DFT results

We ran r2SCAN on the (0001) facet of Ca2Pt3O8 [R-3m, No. 166] (Ca termination above 3 O) and found that its surface relaxation Δz of the outer Ca atoms (relative to the slab center, outward positive) is -0.45 Å.
When the (010) facet of ordered Hg0.25Zn0.75Te [Pmn21, No. 31] (HgZnTe termination above Te) is calculated with r2SCAN+rVV10, the surface relaxation Δz of the outer Zn atoms (relative to the slab center, outward positive) is -0.67 Å, the surface relaxation Δz of the outer Hg atoms (relative to the slab center, outward positive) is -0.61 Å and the surface relaxation Δz of the outer Te atoms (relative to the slab center, outward positive) is 0.20 Å.